{"compound": "Cd4HgTeSSe3", "space_group": "Pm", "method": "PBEsol", "mass density [g cm⁻³]": 6.043, "mean distance to the closest neighbouring atom [Å]": 2.611, "c [Å]": 17.84, "angle between the a and c axes of the conventional cell [degrees]": 97.97, "average distance d_avg from S to the 4 nearest atoms [Å]": 2.549, "average distance d_avg from Te to the 4 nearest atoms [Å]": 2.783}
{"compound": "CuPd2Sc", "system": "(100) film, about 10 Å thick ({110} on the underlying tetragonal axes), with Au for the outermost Cu", "method": "HSE06", "workfunction [eV]": 3.83}
{"compound": "GaIn3P3Sb(010) surface", "space_group": "Amm2, no. 38", "system": "12.5 Å film", "method": "r2SCAN", "electron affinity (EA) [eV]": 4.21}
{"compound": "Mo4Te5Se2S", "system": "sheet", "method": "TASK", "remark": "doubtful", "electron affinity (EA) [eV]": 3.48}
{"compound": "RhIr4Y2B4", "space_group": "Fmmm, no. 69", "system": "neutral V_{Ir} (site 2 of 2), 33-atom cell, from the pure elements", "method": "r²SCAN+SOC", "remark": "doubtful: it includes the strain energy of another functional's geometry", "formation enthalpy [eV]": 2.80}
{"compound": "VRh5", "system": "(010) film, about 11 Å thick, with Ir for the outermost Rh", "method": "optB88-vdW", "calculated band gap Eg [eV]": 0.00}
{"compound": "VRb2Cl4Br2", "space_group": "I4/mmm, no. 139", "system": "Ba_{Rb}, 1 in 8", "method": "r2SCAN", "remark": "doubtful: the cells may be in different spin or electronic states, so their differences needn't come from the stated change", "ΔE_sub [eV]": -3.82}
{"compound": "Pt2AuAg8", "space_group": "C2/m", "system": "(100) surface, 14.0 Å film", "method": "PBEsol", "workfunction [eV]": 5.04}
{"compound": "B2 ZnSc(110) surface", "space_group": "Pm-3m, no. 221", "system": "9.3 Å film", "method": "r²SCAN+D3(BJ)-ATM", "surface energy σ [J m-2]": 1.65}
{"compound": "AlZr3C2 MAX phase", "system": "Y_{Zr} (6-fold site), 1 in 18", "method": "HISS", "density of electronic states g(E) within roughly 0.4 eV on either side of the Fermi level [states/eV per atom]": 0.214}
{"compound": "TiAl4GeO10", "space_group": "Amm2, no. 38", "method": "PBEsol", "E_f [eV/atom]": -2.82}
{"compound": "TaWSe3Te", "space_group": "Imm2", "system": "neutral W vacancy, 24-atom cell", "method": "HSE06", "density of electronic states g(E) within roughly 0.4 eV on either side of the Fermi level [states/eV per atom]": 0.337}
{"compound": "FeUGe", "space_group": "P2_1/m, no. 11", "method": "PBEsol", "length of lattice vector a [Å]": 6.688, "b-axis lattice constant [Å]": 4.361, "c [Å]": 6.823}
{"compound": "φ-Al10Mn3", "system": "Si_{Al} (13-fold site), 1 in 20", "method": "LDA", "remark": "doubtful: it includes the strain energy of another functional's geometry", "ΔE_sub [eV]": 0.36}
{"compound": "Zn2CuY3Mg3", "space_group": "P-62m, no. 189", "method": "PET-OMat-S (machine-learned potential)", "K0 [GPa]": 56}
{"compound": "discandium carbide (Sc2C)", "space_group": "P-3m1, no. 164", "system": "(11-20) face, 8.2 Å film", "method": "PBEsol", "density of electronic states g(E) within roughly 0.2 eV on either side of the Fermi level [states/eV per atom]": 0.835}
{"compound": "ordered MoSe1.5Te0.5", "space_group": "C2/m, no. 12", "system": "sheet, 2 layers", "method": "HSE06+D3", "ionisation energy [eV]": 5.04}
{"compound": "Mg4Ca3(0001) surface", "space_group": "P6_3/m, no. 176", "system": "13.6 Å film", "method": "LDA", "remark": "doubtful: it includes the strain energy of another functional's geometry", "surface energy σ [J m-2]": 0.61}
{"compound": "SnRuSe", "space_group": "P2_1/c, no. 14", "method": "PBEsol", "K0 [GPa]": 116}
{"compound": "MgAl2O4 spinel", "space_group": "Fd-3m", "method": "HSE06", "calculated width of the largest electronic gap close to EF [eV]": 7.179, "calculated occupied-unoccupied gap [eV]": 7.179}
{"compound": "Ni2Cu3Co3", "space_group": "P2/m, no. 10", "method": "PBEsol", "mass density [g cm⁻³]": 9.369, "mean distance to the closest neighbouring atom [Å]": 2.450, "length of lattice vector a [Å]": 4.964, "b-axis lattice constant [Å]": 3.498, "c [Å]": 5.493, "angle between the a and c axes of the conventional cell [degrees]": 115.7}
{"compound": "RbK2Mn2F7", "space_group": "I4/mmm", "method": "r²SCAN+rVV10", "remark": "not the ground state", "maximum spin magnetic moment on a single atom [μB]": 4.394}
{"compound": "NiPd2(001) surface", "space_group": "I4/mmm, no. 139", "system": "16.3 Å film", "method": "PBEsol", "magnetic moment per atom [μ_B/atom]": 0.51}
{"compound": "Au4PdSc", "space_group": "C2/m, no. 12", "method": "PBEsol", "ΘD (elastic) [K]": 226.1}
{"compound": "Hf6NbC4N3", "space_group": "Cm", "system": "neutral N-on-C antisite (site 1 of 4), 42-atom cell, from the pure elements", "method": "PBEsol", "remark": "doubtful", "formation enthalpy [eV]": -1.97}
{"compound": "PdCs2Se2", "space_group": "Pbam, no. 55", "method": "HISS", "calculated band gap Eg [eV]": 2.40}
{"compound": "HfZnN2(11-20) surface", "space_group": "R-3m, no. 166", "system": "8.3 Å film", "method": "HSE06", "calculated band gap Eg [eV]": 2.37}
{"compound": "Ti3Zr3Ge2P", "space_group": "P-62m, no. 189", "method": "LAK", "density of electronic states g(E) within roughly 0.4 eV on either side of the Fermi level [states/eV per atom]": 0.408}
{"compound": "RhClI2", "space_group": "C2/m, no. 12", "method": "LDA", "remark": "doubtful", "hole eff. mass (directional harmonic avg.) [mₑ]": 2.338}
{"compound": "GaFeZr4", "space_group": "P4/mcc, no. 124", "system": "neutral Ga_{i}, 24-atom cell", "method": "PBEsol", "density of electronic states g(E) within roughly 0.4 eV on either side of the Fermi level [states/eV per atom]": 1.077}
{"compound": "Ba2NH", "space_group": "P-3m1", "system": "(11-20) surface, 3.9 Å film", "method": "PBEsol", "electron affinity (EA) [eV]": 1.00}
{"compound": "Al4GaIn3Sb8", "space_group": "Pm, no. 6", "method": "MACE-MPA-0 (machine-learned potential)", "volume [A^3/atom]": 32.1}